First-principles data

CdAg<sub>2</sub>GeSe<sub>4</sub> (I-4) by r²SCAN -> ε<sub>∞</sub> (r2SCAN) 8.47
Ag2HgSe2 (P21/c) by r²SCAN -> ε<sub>∞</sub> (r2SCAN) 11.06
GeSe15O32 (Cm) by r²SCAN -> ε<sub>∞</sub> (r2SCAN) 3.87
SnCu<sub>2</sub>Tl<sub>2</sub>Te<sub>4</sub> (Fmm2) by r²SCAN -> ε<sub>∞</sub> (r2SCAN) 15.26